Calculated properties

r2SCAN gives a neutral Co vacancy in CoIrF6 [R-3] (32-atom cell) a mean outward shift of the defect site's first shell of neighbours of 0.104 Å and a largest shift of a host atom of 0.113 Å.

r2SCAN predicts that a neutral Si-on-Fe antisite in orthorhombic Fe2Co5Si [Pbam] (32-atom cell) has a mean outward shift of the defect site's first shell of neighbours of -0.014 Å and a largest shift of a host atom of 0.074 Å.